formula; case; method; result
otherwise H-terminated Si(001)-2×1; "band of the Si-Cl stretch of Cl bonded to Si (mixed with the motion of the slab's own bonds; one mode per cell) at the reacting site before the step Cl* + H* → HCl(g) (with one atom from each of two neighbouring top atoms that aren't dimerised (SiH-Cl and GeH-H); each site atom also has an outer H), 2.4 nm² cell"; DFT (PBEsol); mean bond length ⟨r⟩ of the stretching bonds 2.079 angstrom
(101) surface of α-cristobalite SiO2 with 4.9 Q³ silanols/nm²; "band of the Si-O stretch of OH bonded to Hf and Si (mixed with the motion of the slab's own bonds; one mode per cell) at the reacting site before the step O-HfCl3* + H2O → O-HfCl2(OH)* + HCl (earlier: HfCl4 binds at O-H and loses Cl as HCl), 1.6 nm² cell"; r²SCAN+rVV10; "mean bond length ⟨r⟩ of the stretching bonds 1.675 angstrom; interatomic force constant along the bond axis, from the Cartesian Hessian 18.7 eV/Å²"